Simulation summary

Formula, Symmetry, System, experimental value, Method, Result
Au4BeCd3, "I4/mmm, No. 139", -, -, r2SCAN+rVV10, E_form 0.0 eV/atom
CuGaCl4, "I-4, No. 82", -, -, r2SCAN meta-GGA, net magnetic moment μ 0.0 μB/atom
Ni3PdSb3, "P-3m1, No. 164", -, -, r2SCAN+rVV10, E_form -0.2 eV/atom
Na3In3Sn5, P-43m, -, -, r2SCAN+rVV10, crystallographic density Dx 5.22 g cm⁻³; decomposition energy ΔEd (compound minus competing phases) 52 meV/atom; atomisation energy per atom 2.77 eV/atom; density of states at the Fermi energy 0.06 per eV per atom
MgTe (magnesium telluride), "Pnnm, No. 58", -, "MgTe (phase not stated): cohesive energy 571 kJ/mol (heats of formation); MgTe (wurtzite, P63mc): density 3.86 g/cm³ (calculated density)", r2SCAN+rVV10, crystallographic density Dx 3.74 g cm⁻³; atomisation energy per atom 3.15 eV/atom
Nb3Mn, Pm-3n, -, -, r2SCAN meta-GGA, crystallographic density Dx 8.03 g cm⁻³; decomposition energy ΔEd (compound minus competing phases) 0 meV/atom; atomisation energy per atom 5.65 eV/atom; density of states at the Fermi energy 0.66 per eV per atom
Cu6InP3, "Pmm2, No. 25", -, -, r2SCAN+rVV10, mean atomic volume 15 Å^3/atom
NaHgSb, F-43m, -, -, r2SCAN+rVV10, mean atomic volume 26 Å^3/atom
Cu2Zn2O3, I41/amd, -, -, r2SCAN meta-GGA, E_form -1.0 eV/atom
Ti2WN2, "P4/nmm, No. 129", -, -, r2SCAN meta-GGA, E_form -1.5 eV/atom
GaAlS3, P-3m1, no spin, -, r2SCAN+rVV10, E_form -0.9 eV/atom
CoNi6Ga, "P-6m2, No. 187", -, -, r2SCAN meta-GGA, crystallographic density Dx 9.21 g cm⁻³; decomposition energy ΔEd (compound minus competing phases) 25 meV/atom; atomisation energy per atom 4.56 eV/atom; density of states at the Fermi energy 0.77 per eV per atom
IrSiO4, "P1, No. 1", -, -, r2SCAN meta-GGA, highest magnetic moment on any atom 0.25 Bohr magnetons; μ_0M_s 0.00 T; absolute DOS spin polarization at EF 0.00 %; energy by which FM order is favored over the best competing order -8 meV per magnetic atom
Bi, I41/amd, -, "Bi (R-3m): shear modulus 12 GPa (cast); Bi (rhombohedral, R-3m): Young's modulus 31.9 GPa", DFT (PBEsol), modulus of rigidity (G) 16 GPa; elastic modulus 44 GPa
MnNiAl2, "P4/mmm, No. 123", -, -, r2SCAN meta-GGA, calculated E_gap 0.0 eV
Co6Pt2C, "Fm-3m, No. 225", -, -, r2SCAN meta-GGA, modulus of rigidity (G) 111 GPa; elastic modulus 287 GPa